{"formula": "hexagonal LiHg2", "sg": "P6/mmm, No. 191", "xc": "DFT-PBEsol", "DOS within ~0.2 eV of EF [states/eV per atom]": 0.300, "direction-averaged ωp [eV]": 7.101, "basal-plane Drude plasma energy ħω_p [eV]": 6.686, "Drude plasma frequency for light polarized along c [eV]": 7.865, "direction-averaged ρλ [10⁻¹⁶ Ω m²]": 11.75, "bulk resistivity × MFP, basal plane [10⁻¹⁶ Ω m²]": 12.79}
{"formula": "orthorhombic Ba3HfZr2O9", "sg": "Cmmm, No. 65", "case": "+1% biaxial strain in (001), no Poisson relaxation", "xc": "PET-OMAD-S (machine-learned potential)", "energy relative to the unstrained structure [meV/atom]": 3.408, "avg. in-plane stress (+ = tension) [GPa]": 3.660}
{"formula": "tetragonal Mn2FeCo", "sg": "P4/mmm, No. 123", "case": "-1% strain applied along the [001] axis", "xc": "revPBE", "density of states at the Fermi energy [states/eV per atom]": 0.801, "avg. Fermi velocity vF [10⁵ m/s]": 2.601, "electron spin polarization in an energy window around EF [%]": 80.03, "highest spin magnetic moment among all atomic sites [μ_B]": 2.614, "energy relative to the unstrained structure [meV/atom]": 0.476, "uniaxial stress (tension positive) [GPa]": -1.410}
{"formula": "tetragonal ordered Mg0.5Zn0.5O", "sg": "P4/mmm, No. 123", "case": "-1.5% strain applied along the [110] axis", "xc": "HSE06@PBE", "calculated bandgap energy [eV]": 3.5, "measured": "Mg0.5Zn0.5O (alloy): band gap = 4.5 eV (film, metastable solid solution)"}
{"formula": "tetragonal LiAgSe", "sg": "P4/nmm, No. 129", "case": "under biaxial strain of +1% in the (001) plane", "xc": "DFT-PBE", "energy relative to the unstrained structure [meV/atom]": 0.817, "avg. in-plane stress (+ = tension) [GPa]": 0.712}
{"formula": "rhombohedral ScSb3Se4Te2", "sg": "R3m, No. 160", "case": "+2% strain applied along the [0001] axis", "xc": "DFT (LDA)", "remark": "doubtful: the gap is so narrow that the bands may be inverted", "effective mass of electrons [mₑ]": 0.15}
{"formula": "TaTiS2Se2", "sg": "P-6m2", "xc": "LAK", "calculated bandgap energy [eV]": 0.0}
{"formula": "hexagonal MoReS4", "sg": "P-6m2, No. 187", "xc": "DFT (LDA)", "DOS within ~0.2 eV of EF [states/eV per atom]": 0.611, "highest spin magnetic moment among all atomic sites [μ_B]": 0.001}
{"formula": "monoclinic WMo3Se2Te6", "sg": "Pm, No. 6", "xc": "rev-vdW-DF2", "atomic volume [Å3/atom]": 24}
{"formula": "tetragonal ordered GaAs0.8Sb0.2", "sg": "I-4m2, No. 119", "xc": "revPBE+D3(BJ)", "calculated bandgap energy [eV]": 0.3}
{"formula": "AgMg2GaSe4", "sg": "Pmn21", "case": "+3.6% biaxial strain in the (010) plane", "xc": "DFT-r2SCAN", "lattice constant a [Å]": 8.760, "b [Å]": 6.840, "unit cell dimension c [Å]": 7.065, "mass per unit volume [g cm⁻³]": 4.253, "mean NN distance [Å]": 2.503, "min. Mg–1NN distance [Å]": 2.583}
{"formula": "tetragonal BaMoS4", "sg": "I41/a, No. 88", "case": "-1% strain applied along the [001] axis", "xc": "DFT-r2SCAN", "atomic volume [Å3/atom]": 29}